Computed values

| formula | space group | system | theory | magnetization M [μB/atom] |
|---|---|---|---|---|
| Zr4CoAs | P4/mcc | - | DFT (PBE) | 0.0 |
| Fe3Cu | Cmmm | - | DFT-LDA | 1.3 |
| Ta2CrAg2 | Fmmm | at 7.5 GPa | DFT (PBE) | 0.7 |
| ZrVSe2Te2 | - | sheet | WC | 0.2 |